Simulation summary

According to BLYP, GaAl₂PO₇ in Cm (remark: doubtful: it includes the strain energy of another functional's geometry) has an energy of mixing from Al3PO7 and Ga3PO7 in the R3m structure of 2.907 meV/atom.